Formula	Symmetry	Method	Result
Ba₂Fe(BO₃)₂	P1̄	r2SCAN+U	electron band mass 32.00 m_e
SiAsSe₃	R3̄	r2SCAN+rVV10	mean As Bader volume 20.1 Å^3; mean Si Bader volume 11.0 Å^3; mean Se Bader volume 32.6 Å^3
C₁₀H₁₆N₂O₉S₃	P1̄	r2SCAN+rVV10	effective mass of holes in the [110] direction 37 m_e
Fe3Se4	C2/m	r2SCAN meta-GGA	average interband ε₂ between 800 and 2500 nm 18